According to HISS, Zn_Ga–W_In in indium gallium zinc oxide (InGaZnO4) in P2/m, no. 10 (with its cations ordered, on the In site with 6 O neighbours at a mean 2.19 Å, net spin 0 μB at charge +2 and 1 μB at charge +1) (remark: such values missed their lab check) has an energy released on relaxing charge state +2 from the equilibrium geometry of charge state +1 to its own of 1.21 eV, an electron–phonon coupling strength (Huang–Rhys factor) in charge state +2, from the geometry of charge state +1 of 57, an effective phonon energy at charge +2, +2/+1 configuration coordinate of 18 meV, an energy released on relaxing charge state +1 from the equilibrium geometry of charge state +2 to its own of 1.34 eV, an electron–phonon coupling strength (Huang–Rhys factor) in charge state +1, from the geometry of charge state +2 of 65 and an effective phonon energy at charge +1, +2/+1 configuration coordinate of 17 meV. At the r2SCAN with HSE06 band edges level, Li on In's site in wurtzite InN in P63mc (with the pure elements as reservoirs) (remark: an unsure finite-size correction; not checked against measurements) shows a defect formation energy E^f for a mid-gap Fermi level of 1.89 eV and a q minimizing the formation energy E_f(q) at E_F = E_g/2 above the VBM of 2 e. At the r2SCAN+rVV10 level, HBr-adsorbed anatase TiO2(001) (10.9 HBr/nm², initially bare) (1.28 nm² cell) (remark: a lower structure may exist; a rebuilt layer, which a real surface needn't reach; from a provisional projection; the starting surface has a lower form) shows a mean H-O ICOHP for added hydrogen bonded to 1 O of -8.79 eV and an average H–O ICOBI of added H atoms coordinated to 1 O of 0.71. According to LC-ωPBE-D3(BJ)/SMD//B3LYP-D4, the H3PO4-aided breaking of the Si-Si bond by H2O under aqueous conditions in silicon modeled as the cluster Si(SiH3)2F-SiH3 (3 further explicit waters, etchant at 1 mol/L, associative path) (remark: this method missed its lab check) has a complexation free energy at 25 °C (reactant complex minus separated reactants) of 8.4 kJ/mol, a first transition-state Gibbs energy referenced to infinitely separated reactants (silicon–oxygen bond formation and 2 hydrogen transfers, 25 °C) of 82.1 kJ/mol, a free energy of intermediate 1 (adduct) at 25 °C with respect to the separated reactants of 67.2 kJ/mol, a free energy of the second transition state (Si–Si bond breaking) with respect to the isolated reactants at 25 °C of 123.9 kJ/mol, a G_rel of intermediate 2 after bond scission and attachment of a new group to the center (25 °C, reference: separated reactants) of 117.7 kJ/mol and a ΔG(TS3, 2 H transfers) vs. separated reactants at 25 °C of 116.5 kJ/mol. According to r2SCAN meta-GGA, Au_Zr in monoclinic zirconium(IV) oxide in P2_1/c, no. 14 (charge -1) has a Q_Zr (Bader, single atom at r = 3.2 Å from the defect centre) of 2.65 e, an average net Bader charge of 3 zirconium atoms at a distance of 3.6 Å from the defect centre of 2.65 e, a Q_Zr (Bader, single atom at r = 3.7 Å from the defect centre) of 2.66 e and a Q_Zr (Bader, single atom at r = 4.0 Å from the defect centre) of 2.64 e. At the r2SCAN meta-GGA level, a freestanding 3.15 nm thick membrane with (100) surface orientation, made of OsAl in Pm-3m, no. 221 (21 atomic layers, both faces Al-terminated) (remark: this method missed its lab check on elements' work functions) shows a work function Φ of 3.05 eV. At the ωB97X-D3(BJ) level, the product complex of the gas-phase ligand exchange Ta((CH3)3CN)(N(CH3)2)3 + SiH2I2 → Ta((CH3)3CN)(N(CH3)2)2I + SiH2IN(CH3)2 (singlet) shows a r_Ta–N (bond cleaved in the reaction) of 2.33 angstrom, a Ta-N Mayer bond order (bond broken by the reaction) of 0.42, a r_Si–I (bond cleaved in the reaction) of 5.12 angstrom, a Si-I Mayer bond order (bond broken by the reaction) of 0.00, a r_Ta–I (bond formed during the reaction) of 2.72 angstrom and a Mayer bond order for the tantalum–iodine bond established in the course of the reaction of 1.00. According to r2SCAN molecular dynamics, one impact of a neutral 50 eV Ar atom on (100)-oriented Si slab with a 2×1 reconstruction and every dimer atom singly terminated by F (incident at 55° from the normal, on a line that passes 1.84 Å from F 1.5 Å above the top and 1.23 Å from F 1.5 Å above the top, slab at 0 K, depths below the host's highest atom, negative above it) (remark: one trajectory, not a mean) has a kinetic energy of the target slab 26.2 fs into the simulation of 1.00 eV, a kinetic energy of the target slab 30.5 fs into the simulation of 1.27 eV, a kinetic energy of the target slab 42.4 fs into the simulation of 14.27 eV, a kinetic energy of the target slab 53.2 fs into the simulation of 19.07 eV, a kinetic energy of the target slab 107.4 fs into the simulation of 17.28 eV and a kinetic energy of the target slab 257 fs into the simulation of 11.10 eV. At the r2SCAN on r2SCAN+rVV10 geometries level, a surface Ge atom (bonded to 4 Ge, and to Al of the adsorbate; 1.8 Å below the adsorbate-free surface's top heavy atom) beside the adsorbed product of the step AlMe2(OiPr) → AlMe(OiPr)* + Me* on clean Ge(100)-p(2×2) with buckled dimers (coverage 0.78 per nm²) (remark: the product may have lower forms) shows an initial-state Bader charge of Ge (no core hole) of -0.36 e and a net Bader charge of the core-ionized germanium atom, core-hole charge included of -0.64 e. At the RPBE//rev-vdW-DF2 level, the reaction Sc(N(CH3)2)3(g) + SiH3Cl(g) → ScSi(s) + 3 CH3NCH2(g) + 5/2 H2(g) + HCl(g) (remark: this method missed its lab check, putting depositions too far uphill) shows an electronic contribution to the reaction energy of 3.10 eV, a Gibbs reaction energy at 200 °C, all gases at 1 bar each of -0.21 eV, a Gibbs reaction energy at 300 °C, all gases at 1 bar each of -0.80 eV and a Gibbs reaction energy at 400 °C, all gases at 1 bar each of -1.38 eV. According to r2SCAN with a full core hole, an O atom (neighbours Ga at 1.84 Å (which has 4 O), Zn at 1.90 Å (3 O), Zn at 2.13 Å (4 O), In at 2.37 Å (6 O); 3.01 Å from the defect) at an O vacancy (charge +2; the missing O was bonded to 1 In, 1 Ga and 1 Zn; nearest metals Zn at 2.4 Å, In at 2.9 Å, Ga at 3.2 Å, Ga at 3.3 Å and Ga at 3.4 Å) in a-In–Ga–Zn–O with cation ratio In:Ga:Zn = 1:3:2 (1 eV broadening, energy scale calibrated to ZnO's measured peak) (remark: such values missed their lab check; a learned potential made the glass) has a photon energy at which the O K-edge absorption cross section first reaches 0.25 Mb of 532.50 eV, an O K-edge XAS intensity-weighted average energy (IWAE, 528–548 eV) of 538.45 eV and an O K-edge NEXAFS peak energy (sole peak) of 534.9 eV. At the r2SCAN meta-GGA level, Cl on C's site next to interstitial F in 4H-SiC in P63mc (on the quasi-cubic site of C, net spin 0 μB at charge +2 and 1 μB at charge +1) (remark: such energies were too low in their lab check) shows a vertical emission energy for radiative capture of an electron by the defect in charge state +2 of 0.47 eV, a vertical photoionization energy for electron emission from charge state +1 of 1.45 eV, a vertical luminescence energy for valence-band hole capture, initial defect charge +1 of 1.16 eV and a vertical photoionisation energy for hole release from charge state +2 of 2.14 eV. According to LAK on r2SCAN geometries, an O atom (bonded to 3 In and 1 Zn; 3.16 Å from the defect) at an O vacancy (charge +2; the missing O was bonded to 2 In and 2 Zn; nearest metals Zn at 2.1 Å, Zn at 2.3 Å, In at 2.4 Å, In at 2.4 Å and Zn at 2.8 Å) in amorphous In-Zn oxide (In:Zn = 1:2) (remark: such values missed their lab check; a learned potential made the glass; includes a lasting rearrangement of the glass) has a ¹⁷O quadrupolar coupling constant C_Q of -2.97 MHz. According to r2SCAN meta-GGA, F_i in B-diniobium pentoxide in C2/c, no. 15 (remark: the spin is unsure; a lower state may be missing; the guest may have taken a host atom's site) has a F local moment for q = +2 (PAW sphere) of 0.00 Bohr magnetons. According to r2SCAN meta-GGA, an O atom (bonded to 1 In and 2 Zn; 2.81 Å from the defect) at an O vacancy (charge 0; the missing O was bonded to 1 In and 3 Zn; nearest metals Zn at 1.7 Å, Zn at 1.7 Å, Zn at 1.7 Å, In at 2.5 Å and In at 3.4 Å) in amorphous In-Zn oxide (In:Zn = 1:5) (remark: such values missed their lab check; a learned potential made the glass) has a ¹⁷O quadrupolar coupling constant C_Q of 3.45 MHz and a quadrupolar asymmetry parameter η_Q of 0.79. According to BEEF-vdW on rescaled rev-vdW-DF2 geometries, F penetration into C49-TiSi2 through its Si-terminated (021) surface (axes a < c < b, 1.2 F atoms/nm², from its most stable site up to 2.37 Å deep to that 2.37 to 4.73 Å deep) (remark: not checked against measurements; the real surface would probably be partly covered by its own adatoms; a host atom moved far off its site; metastable, as a structure with a displaced host atom lies lower; a lower route may have been missed) has an overall activation energy (no ZPE) of 1.08 eV. According to ωB97X-D3(BJ), the protolytic elimination of HBr from WBr4Cl + HCl to form WBr3Cl2 in the gas phase has a length of the newly formed W–Cl bond in the first product of 2.30 angstrom, a BO_Mayer(W–Cl) of the new bond in product 1 of 1.12, a Hirshfeld charge of W in the first product of 0.44 e, a H–Br internuclear separation for the new bond in the second-listed product of 1.42 angstrom and a Mayer bond order between the newly bonded H and Br atoms in the second product of 0.99. According to transition-state theory on PBEsol, one adsorbed Al atom at a B-type step (triangular microfacet) of Al(111) with an alternating Al–Mn step edge (remark: the same calculation in r2SCAN+rVV10 missed its lab check on barriers; the added element's arrangement is assumed; only a scale, as the barrier is under 3 kT) has an exchange-mediated step-descent rate per path, 25 °C of 8.7e+11 s⁻¹, an exchange-mediated step-descent rate per path, 100 °C of 8.8e+11 s⁻¹, an exchange-mediated step-descent rate per path, 250 °C of 8.9e+11 s⁻¹ and an exchange-mediated step-descent rate per path, 400 °C of 8.9e+11 s⁻¹. According to r2SCAN+rVV10, the reaction W-O + H2 → W-H + H-O of one molecule with one W-O bond in a-WO3 (at one 1.7 Å bond picked for a low product, with the attacked W bonded to 4 O, and the leaving O to 1 W, with the molecule beside it, before it reacts) (remark: a learned potential made the glass; its cells are open ones, with large voids) has a Bader charge on the attacked W atom of 2.89 e, a q_Bader(leaving O) of -0.83 e, a net Bader charge on the reacting molecule's attacking H of 0.03 e and a Bader effective charge of the H atom that undergoes transfer of -0.01 e. At the G0W0@ωB97X-D3(BJ)//ωB97X-D3(BJ) level, gaseous Cr(CO)5 (name: pentacarbonylchromium) (remark: not checked against measurements) shows a vertical ionization energy from occupied level 7 (counted from the HOMO, degenerate levels as one) of 15.3 eV, a vertical ionization energy from occupied level 8 (counted from the HOMO, degenerate levels as one) of 15.8 eV, a vertical ionization energy from occupied level 9 (counted from the HOMO, degenerate levels as one) of 16.1 eV, a vertical ionization energy from occupied level 10 (counted from the HOMO, degenerate levels as one) of 16.7 eV, a vertical ionization energy from occupied level 11 (counted from the HOMO, degenerate levels as one) of 18.4 eV and a vertical ionization energy from occupied level 12 (counted from the HOMO, degenerate levels as one) of 18.9 eV. According to ωB97M-V//r2SCAN+rVV10, RuCp2 adsorbed on GaAs(100)-(2×2), ending in As dimers with one H each (coverage 0.78 per nm², intact) (remark: not checked against measurements) has an adsorption energy (negative if bound) of -0.76 eV. According to TASK, an O vacancy with added F near the interface of HfO2/SiO2 on Si(001) (0.1 Å into the amorphous SiO2 from interface 1, the upper (001) face of Si against SiO2) (remark: one site in one model; a metastable level in HSE06; the same calculation in HSE06 missed its lab check) has a (+1/0) charge transition level above the Si VBM of 0.73 eV and a (0/-1) charge transition level above the Si VBM of 0.51 eV. At the r2SCAN+rVV10 level, an O dangling bond (backed by three Hf) with F in place of the O near the interface of amorphous HfO2 on monolayer MoS2 (1.5 Å into the amorphous HfO2 from interface 2) (remark: one site in one model; shallow levels aren't counted) shows a stable net charge for a Fermi energy anywhere between the band edges of the MoS2 monolayer of 0.00 e. At the HISS level, oxygen vacancy in amorphous In–Ti–O (In:Ti = 5:1) (mean over sites, Fermi level at the conduction band minimum, against ½O2) (remark: a learned potential made the glass; not checked against measurements; single trapped electrons weren't searched, and may be lower in hybrids; some of its traps are shallow in r2SCAN, and may ionise in a larger cell) shows an E_form, charge state 0 of 3.88 eV. According to r2SCAN meta-GGA, a Zn atom (bonded to 4 O; 2.11 Å from the defect) at an O vacancy with one H 4.0 Å away (charge -1; as H on metal; the missing O was bonded to 2 Ga and 2 Zn; the metals nearest to the vacant site are Ga at 1.3 Å, Zn at 1.8 Å, Zn at 2.1 Å, Zn at 3.2 Å and Zn at 3.4 Å) in amorphous Ga-Zn oxide (Ga:Zn = 1:1) (remark: not checked against measurements; a learned potential made the glass; metals trap two of the electrons; without the cell's charged background, about 0.2 eV higher per unit of positive charge; with the core hole its sign may differ) has a Zn 1s binding energy shift without final-state effects, relative to the Zn average in the defect-free film of -0.06 eV and a change in the atom's initial-state Zn 1s binding energy on introducing the defect of 0.09 eV. At the LC-ωPBE-D3(BJ)/SMD//B3LYP-D4 level, the aqueous cleavage of the Ta-O bond of TaO(OH)2-OTaO(OH)2 (a cluster model of Ta2O5) by H2PO4⁻ (3 further explicit waters, etchant at 1 mol/L, a path on which the metal first binds the new group) (remark: this method missed its lab check; includes the metal's uptake of water; the metal may hold too few waters; forms with a further bridge, which can be much lower, were left out) shows a Gibbs free energy change from the separated reactants to the product complex at 25 °C of -88.1 kJ/mol. According to LAK on r2SCAN geometries, an O atom (bonded to 1 Ga and 2 Zn; 3.22 Å from the defect) at an O vacancy (charge +2; the missing O was bonded to 2 Ga and 1 Zn; nearest metals Zn at 2.2 Å, Ga at 2.7 Å, Ga at 3.3 Å, Ga at 3.5 Å and Zn at 3.5 Å) in amorphous Ga-Zn-O with Ga:Zn = 2:1 (remark: such values missed their lab check; a learned potential made the glass) has a ¹⁷O quadrupolar coupling constant C_Q of 5.36 MHz. According to optB88-vdW//rev-vdW-DF2, the reaction MoHCp(CO)3* → MoH(CO)3* + (Cp)* on Mo(110) precovered with 1.7 (Cp) per nm² (1.75 nm² cell) (remark: the same calculation in rev-vdW-DF2 missed its lab check on clean surfaces' barriers; only an estimate, as no saddle converged; the clean surface's value is doubtful) has a ΔE_a,app (covered − clean), with gas-phase reference states of 0.20 eV. According to LAK on r2SCAN geometries, a Zn atom (bonded to 4 O at 1.92 to 2.10 Å) in amorphous In-Ga-Zn oxide (In:Ga:Zn = 2:1:3) (defect-free, quenched sample 7) (remark: such values missed their lab check; a learned potential made the glass) has a zinc-67 quadrupolar coupling C_Q of 29.6 MHz. According to r2SCAN meta-GGA, B_Mg–Al_Mg in magnesium monoxide (MgO) (charge +2, Cs symmetry, local vibrational mode: the 2nd highest of 4) has a fraction of the mode's kinetic energy localized on the defect's B atom of 0.74, a highest single-atom kinetic energy fraction of the mode among 3 O neighbors at 1.41 Å from the defect B atom of 0.14, a mode kinetic energy fraction on O at 1.41 Å from the defect B atom (2nd highest value among 3 such neighbors) of 0.05, a mode kinetic energy fraction on O at 1.41 Å from the defect B atom (3rd highest value among 3 such neighbors) of 0.04 and an angle between ⟨111⟩ and the displacement of the defect B atom of 20 degrees. According to r2SCAN meta-GGA, an O atom (bonded to 2 In and 2 Zn; 3.55 Å from the defect) at an O vacancy holding two H (charge +2; as one H on metal and a hydroxyl; the missing O was bonded to 3 In and 1 Zn; nearest metals In at 2.1 Å, In at 2.1 Å, In at 2.6 Å, Zn at 2.9 Å and In at 3.2 Å) in amorphous In-Zn-O with In:Zn = 2:1 (remark: not checked against measurements; a learned potential made the glass; without the cell's charged background, about 0.2 eV higher per unit of positive charge; with the core hole its sign may differ) has an O 1s binding energy shift without final-state effects, relative to the O average in the defect-free film of -0.08 eV and a change in the atom's initial-state O 1s binding energy on introducing the defect of 0.16 eV. At the RPBE level, Ag at the Σ3 (112)[1-10] symmetric tilt grain boundary in fcc Ir (1.38 solute atoms per nm²) (remark: the same calculation in r2SCAN missed its lab check) shows a most negative segregation energy among the sites, from the most stable site in bulk Ir (negative = attractive) of -0.44 eV.